Calculated properties

When an O atom (neighbours Zn at 1.94 Å (which has 3 O), In at 2.14 Å (6 O), In at 2.14 Å (6 O); 2.99 Å from the defect) at an O vacancy with one H 2.9 Å away (charge -1; as H on metal; the missing O was bonded to 3 In and 1 Zn; the metals nearest to the vacant site are In at 1.9 Å, In at 2.1 Å, Zn at 2.2 Å, In at 2.2 Å and In at 3.6 Å) in amorphous In-Ga-Zn oxide (In:Ga:Zn = 4:1:1) is calculated with HSE06 on r²SCAN geometries (remark: such values missed their lab check; a learned potential made the glass; it may ionize in a larger cell; metals trap two of the electrons, and in HSE06 such forms are almost never as stable as charge +1), the ¹⁷O NMR quadrupolar coupling parameter C_Q is 3.26 MHz and the asymmetry parameter of the nuclear quadrupole interaction is 0.72. We ran r²SCAN+rVV10 on monoclinic Hf₀.₅Zr₀.₅O₂, space group P21/c, with La on 9.38% and V on 9.38% of cation sites (zero pressure, one Hf₁₃Zr₁₃La₃V₃O₆₄ SQS) and found that its mean net Bader charge of La is 2.14 e, its mean net Bader charge of Hf is 2.72 e, its mean net Bader charge of Zr is 2.68 e, its mean net Bader charge of V is 2.35 e and its mean net Bader charge of O is -1.31 e. When antimony on the lanthanum site in hexagonal La₂O₃ (M_tot = 0 μ_B at q = +2, M_tot = 1 μ_B at q = +1, metastable state at q = +2) is calculated with HSE06 + one-dimensional multiphonon theory (remark: one charge is never the lowest (negative U); the host also self-traps holes; depends on where the coupling is taken; such values missed their lab check badly, and real capture can be far faster), the direct MPE hole capture cross section at room temperature (initial charge +1) is 9.2e-17 cm², the direct MPE hole capture cross section at 150 K (initial charge +1) is 1.5e-17 cm², the direct MPE hole capture cross section at 450 K (initial charge +1) is 2.5e-16 cm², the direct multiphonon hole capture coefficient at room temperature for the defect in charge state +1 is 7.1e-10 cm³/s and the Ea(σp) near 300 K, q = +1 before capture is 0.07 eV. We ran LAK ΔSCF on r²SCAN geometries on the O atom (of those within 4 Å) whose 1s level changes most at an O vacancy holding one H (charge -1; with two electrons trapped on metals) in amorphous InZnO_x (In/Zn = 1/1) (remark: not checked against measurements; a learned potential made the glass; without the cell's charged background, about 0.2 eV higher per unit of positive charge; most sites may ionize in a larger cell; some sites aren't minima in HSE06; most sites are probably less stable than at charge +1) and found that its O 1s core-level shift (CLS) averaged over 18 sites and referenced to the mean O binding energy in the defect-free film is -0.37 eV, its minimum ΔEB(O 1s) over 18 sites, referenced to the mean for O in the defect-free film is -1.50 eV, its highest O 1s core-level shift among 18 sites, relative to the mean O 1s binding energy of the defect-free film is 0.27 eV, its ΔEB(O 1s) averaged over the 8 sites with a first coordination shell of 2 In and 2 Zn, measured from the mean O value in the film without defects is -0.35 eV, its ΔEB(O 1s) averaged over the 3 sites with a first coordination shell of 3 In and 1 Zn, measured from the mean O value in the film without defects is -0.10 eV and its ΔEB(O 1s) averaged over the 4 sites with a first coordination shell of 1 In and 3 Zn, measured from the mean O value in the film without defects is -0.55 eV. We ran binary-encounter-Bethe (BEB) theory on G0W0 levels//ωB97X-D3(BJ) on gaseous InFI2 (name: fluorodiiodoindium) (remark: not checked against measurements) and found that its Maxwellian-averaged ionization rate coefficient at an electron temperature of 2 eV is 5.6e-16 m³/s, its Maxwellian-averaged ionization rate coefficient at an electron temperature of 3 eV is 4.4e-15 m³/s, its Maxwellian-averaged ionization rate coefficient at an electron temperature of 5 eV is 2.6e-14 m³/s and its Maxwellian-averaged ionization rate coefficient at an electron temperature of 10 eV is 1.2e-13 m³/s. When niobium on the aluminum site in YAG (Y₃Al₅O₁₂) (space group Ia3̄d, no. 230) (lattice site of multiplicity 16 and Wyckoff letter a, bonded to 6 O, bond lengths averaging 1.92 Å) is calculated with DFT-r2SCAN, the d_min(Nb–O), q = +1 is 2.00 Å, the niobium displacement from the lattice site in the +1 charge state is 0.00 Å, the d_min(Nb–O), q = 0 is 2.10 Å, the niobium displacement from the lattice site in the 0 charge state is 0.00 Å, the d_min(Nb–O), q = -1 is 2.16 Å and the niobium displacement from the lattice site in the -1 charge state is 0.15 Å. We ran DFT-HSE06 on chlorine on the oxygen site neighboring yttrium on the aluminum site in alpha-Al₂O₃ (charge +2, spin 1/2, about C1 symmetry, nucleus: Al with 5 O at 1.78 to 2.02 Å, 2.37 Å from the atom with the most spin) and found that its quadrupole coupling constant CQ(²⁷Al) is -8.16 MHz, its nuclear quadrupole coupling asymmetry η is 0.89, its integrated spin magnetization in the atom's Voronoi volume is -0.004 electrons, its s-orbital spin population in the atom's PAW sphere is -0.002 electrons and its spin-up minus spin-down p occupation in the atom's PAW sphere is -0.003 electrons. We ran DFT-r2SCAN on magnesium on the silicon site neighboring titanium on the silicon site in 4H-SiC (space group P6₃mc, no. 186) (4H polytype, charge -2, C1 symmetry, local vibrational mode: the 5th highest of 5, mostly of atoms other than the defect's Mg, in a phonon gap) (remark: its lab check passed, but had no case like this) and found that its ²⁴Mg → ²⁶Mg isotope shift of the harmonic frequency (defect Mg atom substituted) is -1.7 cm⁻¹ and its ¹²C→¹³C isotope shift of the harmonic frequency for one C atom 2.08 Å from the defect's Mg is -16.3 cm⁻¹. When polar orthorhombic (Pca21) ZrO2 with Sr on 3.12% of the cation sites and Mo on 3.12% of the cation sites (stress-free, one quasi-random Zr30SrMoO64 cell, uniform polarization reversal with the polar and spacer layers swapping roles) is calculated with DFT-PBEsol (remark: not checked against measurements), the activation barrier for ferroelectric switching is 28.1 meV per formula unit, the end-point energy difference of the switching path (final minus initial) at fixed dopant arrangement is 0.7 meV per formula unit and the Ps = ΔP/2 along the c axis is 52.7 μC cm⁻². When H-decorated O vacancy near the interface of amorphous HfO₂ on amorphous SiO₂ (distance from interface 1 into the amorphous SiO₂: 5.5 Å) is calculated with DFT-HSE06 (remark: one site in one model; the passivant doesn't stay bonded at the defect; its depth differs with its charge), the M_tot (spin) for charge state -1 is 0.00 Bohr magnetons, the nearest-neighbor distance of the H atom, to Si, charge state -1 is 1.465 Å and the q_IAO(H), charge state -1 is -0.22 e. When phosphorus on the aluminum site in ordered AlSb₀.₁₂₅As₀.₈₇₅ (space group F4̄3m, no. 216) (site 16e of an ordered alloy, neighbours 3×As and 1×Sb, ⟨d⟩ = 2.49 Å) is calculated with r²SCAN with HSE06 band edges, the trap level Et − Ev (2+/+) is 0.64 eV, the trap depth Ec − Et (2+/+) is 1.01 eV, the trap level Et − Ev (+/0) is 1.06 eV and the trap depth Ec − Et (+/0) is 0.59 eV. When a Zn atom (bonded to 4 O; 2.81 Å from the defect) at an O vacancy holding one H (charge +1; as H on metal; the missing O was bonded to 2 In and 2 Zn; nearest metals Zn at 2.0 Å, In at 2.2 Å, Zn at 2.3 Å, In at 2.4 Å and In at 2.8 Å) in amorphous In-Zn oxide (In:Zn = 1:5) is calculated with LAK on r²SCAN geometries (remark: such values missed their lab check; a learned potential made the glass), the nuclear quadrupole coupling constant C_Q of ⁶⁷Zn is -19.5 MHz. When a Hf atom (bonded to 4 Cl, and to O of the surface) of intact adsorbed HfCl4 on hydroxylated wurtzite ZnO(0001) (5.6 bridging OH/nm²) (areal coverage of 0.92 per square nanometer) is calculated with r²SCAN ΔSCF on r²SCAN+rVV10 geometries (remark: not checked against measurements; the slab has an unscreened polarization field; a bond of the surface opens; less sure for a transition metal in a compound), the initial-state Hf 4f7/2 chemical shift referenced to Hf bonded to 4 Cl atoms in the free HfCl₄ molecule is -2.88 eV. When an adsorbed Ti monomer at a type-B step (triangular microfacet) on Ir(111) is calculated with DFT-PBEsol, the energy change on moving from the terrace to the foot of the step is -0.702 eV. When the reaction HfI4* + H* → HfI3* + HI* on Hf/N-terminated HfN(100) is calculated with harmonic transition-state theory on r²SCAN+rVV10//rev-vdW-DF2 (remark: the same calculation in rev-vdW-DF2 missed its lab check on barriers; freeing the products takes more than this barrier; a reactant or product has no intact minimum), the log10 of the forward rate constant in site⁻¹ s⁻¹ at 200 °C and unit coverages is -17.6, the log10 of the forward rate constant in site⁻¹ s⁻¹ at 300 °C and unit coverages is -12.1 and the log10 of the forward rate constant in site⁻¹ s⁻¹ at 400 °C and unit coverages is -8.3. When H2O adsorbed on Si-terminated IrSi(011) (axes b < a < c) precovered with 5.1 OH per nm² (1.57 nm² cell) is calculated with optB88-vdW//rev-vdW-DF2 (remark: the same calculation in rev-vdW-DF2 missed its lab check on clean surfaces; it binds differently on the clean surface), the ΔΔE_ads vs. clean surface (positive = weaker binding) is -0.06 eV. We ran rev-vdW-DF2 on an individual Os atom on an uncovered MgO(100) substrate (remark: the same calculation in r2SCAN+rVV10 missed its lab check on metal adatoms; functionals disagree on its spin) and found that its Eb of the adatom relative to the free atom (negative = bound) is -1.595 eV. We ran PBEsol ΔSCF on r²SCAN+rVV10 geometries on a surface Ga atom (bonded to 3 N, and to N of the adsorbate; level with the adsorbate-free surface's top heavy atom) beside intact adsorbed pyridine on GaN(101̄0) (clean surface) (areal coverage of 1.01 per square nanometer) (remark: its lab check passed, but had no case like this) and found that its Ga 2p3/2 binding energy shift relative to the substrate peak is 0.31 eV. When an O atom (bonded to 3 In and 1 Ga; 3.33 Å from the defect) at an O vacancy (charge +2; the missing O was bonded to 4 In; nearest metals In at 2.2 Å, In at 2.4 Å, In at 2.5 Å, In at 2.8 Å and Zn at 3.3 Å) in amorphous In-Ga-Zn oxide (In:Ga:Zn = 3:1:1) is calculated with DFT-r2SCAN (remark: such values missed their lab check; a learned potential made the glass; includes a lasting rearrangement of the glass; the sign means little, as η is near 1), the ¹⁷O NMR quadrupolar coupling parameter C_Q is -1.90 MHz and the asymmetry parameter of the nuclear quadrupole interaction is 0.98. When GaEt3 adsorbed on W(110), with half a layer of O in threefold hollows (2×1) (non-dissociative adsorption, θ = 0.88 nm⁻²) is calculated with r²SCAN+rVV10 (remark: not checked against measurements), the adsorption energy (negative if bound) is -1.17 eV. We ran ωB97X-D3(BJ) on the transition structure for formation of ReClF₅ and TiCl₃F via gas-phase ligand exchange of ReF₆ with TiCl₄ (doublet spin state, step 2 of the 2-step pathway) and found that its imaginary-mode wavenumber (magnitude) is 48 cm⁻¹, its total Hirshfeld charge of the reactant 1 fragment is -0.10 e and its sum of atomic spin populations over the first reactant is 0.98. We ran r²SCAN on r²SCAN+rVV10 geometries on 2H-MoS₂ (P63/mmc) with a substitutional Re_Mo density of 7.7×10²⁰ cm⁻³ (4.17% of the Mo sublattice) (layered bulk, neutral dopants in a periodic supercell, undoped r2SCAN+rVV10 lattice parameters, without SOC) (remark: not checked against measurements) and found that its calculated intrinsic band gap of the host material is 1.030 eV. We ran DFT-HSE06 on a Ge dangling bond (backed by three Si) with added F near the interface of SiO2 on relaxed Si0.75Ge0.25(001) (located in Si₀.₇₅Ge₀.₂₅, interface 2 at a distance of 0.6 Å) (remark: one site in one model; the site was built around H, so may be tight; a lower structure may be missing; not checked against measurements) and found that its binding energy of F referenced to interstitial F (7.1 Å into Si₀.₇₅Ge₀.₂₅), Fermi energy at the VBM of Si₀.₇₅Ge₀.₂₅, positive = bound is 1.63 eV, its energy gained by moving F from an interstitial site 7.1 Å into Si₀.₇₅Ge₀.₂₅ to the bound site, EF at the gap centre of Si₀.₇₅Ge₀.₂₅ is 1.94 eV and its binding energy of F (positive for bound) referenced to the F interstitial 7.1 Å deep in Si₀.₇₅Ge₀.₂₅, EF at the conduction-band minimum of Si₀.₇₅Ge₀.₂₅ is 1.21 eV. When an O atom (bonded to 1 In, 1 Ga and 1 Zn; 2.32 Å from the defect) at an O vacancy holding one H (charge -1; as H on metal; the missing O was bonded to 1 In, 1 Ga and 1 Zn; nearest metals Zn at 1.7 Å, In at 1.9 Å, Ga at 2.3 Å, Ga at 2.6 Å and Ga at 3.1 Å) in am-InGaZnO₄ is calculated with HSE06 on r²SCAN geometries (remark: such values missed their lab check; a learned potential made the glass; it may ionize in a larger cell; metals trap two of the electrons, and in HSE06 such forms are almost never as stable as charge +1), the ¹⁷O NMR quadrupolar coupling parameter C_Q is 5.77 MHz.